Calculated properties

| compound | space group | theory | result |
|---|---|---|---|
| Na6OTe2 | P-3m1 | r²SCAN shifted to the HSE06 gap | calculated onset above band gap 0.19 eV; onset of direct absorption at 10 per μm 3.38 eV; direct absorption at 589 nm 0.00 per μm; efficiency of an ideal solar cell 0.5 μm thick by direct absorption 12.1 % |
| WNBr3 | P-1 | r²SCAN+rVV10 shifted to the HSE06 gap | calculated onset above band gap 0.06 eV; onset of direct absorption at 10 per μm 2.40 eV; direct absorption at 589 nm 0.00 per μm; efficiency of an ideal solar cell 0.5 μm thick by direct absorption 17.2 % |
| FePa2S6 | P21/c | r²SCAN shifted to the HSE06 gap | calculated onset above band gap 0.06 eV; onset of direct absorption at 10 per μm 1.47 eV; direct absorption at 589 nm 32 per μm; efficiency of an ideal solar cell 0.5 μm thick by direct absorption 31.4 % |
| Bi2Te3 | C2/m | r²SCAN+rVV10 shifted to the HSE06 gap | calculated onset above band gap 0.36 eV; onset of direct absorption at 10 per μm 1.18 eV; direct absorption at 589 nm 70 per μm; efficiency of an ideal solar cell 0.5 μm thick by direct absorption 13.3 % |
| CuGe12Si16P3 | P1 | r²SCAN shifted to the HSE06 gap | calculated onset above band gap 0.49 eV; onset of direct absorption at 10 per μm 2.05 eV; direct absorption at 589 nm 11 per μm; efficiency of an ideal solar cell 0.5 μm thick by direct absorption 12.8 % |
| Cs3Ge2Br3Cl4 | Imm2 | r²SCAN+rVV10 shifted to the HSE06 gap | calculated onset above band gap 0.00 eV; onset of direct absorption at 10 per μm 2.45 eV |
| RbCoTiSe3 | P21/m | r²SCAN shifted to the HSE06 gap | calculated onset above band gap 0.10 eV; onset of direct absorption at 10 per μm 1.25 eV; direct absorption at 589 nm 28 per μm; efficiency of an ideal solar cell 0.5 μm thick by direct absorption 26.0 % |
| BaBeUS4 | P21/m | r²SCAN shifted to the HSE06 gap | calculated onset above band gap 0.09 eV; onset of direct absorption at 10 per μm 3.07 eV; direct absorption at 589 nm 2.4 per μm; efficiency of an ideal solar cell 0.5 μm thick by direct absorption 20.9 % |
| BaPtO2 | Cmcm | r²SCAN shifted to the HSE06 gap | calculated onset above band gap 0.00 eV; onset of direct absorption at 10 per μm 3.78 eV; efficiency of an ideal solar cell 0.5 μm thick by direct absorption 25.0 % |
| K2CdPdO4 | P2/m | r²SCAN shifted to the HSE06 gap | calculated onset above band gap 0.66 eV; onset of direct absorption at 10 per μm 3.41 eV; direct absorption at 589 nm 0.11 per μm; efficiency of an ideal solar cell 0.5 μm thick by direct absorption 10.9 % |
| Tl3MoF6 | R-3m | r²SCAN+U shifted to the HSE06 gap | calculated onset above band gap 1.06 eV; onset of direct absorption at 10 per μm 4.26 eV; direct absorption at 589 nm 0.10 per μm; efficiency of an ideal solar cell 0.5 μm thick by direct absorption 6.9 % |
| PaPuGe2O8 | I-4m2 | r²SCAN shifted to the HSE06 gap | calculated onset above band gap 0.05 eV; onset of direct absorption at 10 per μm 1.91 eV; direct absorption at 589 nm 2.9 per μm; efficiency of an ideal solar cell 0.5 μm thick by direct absorption 23.3 % |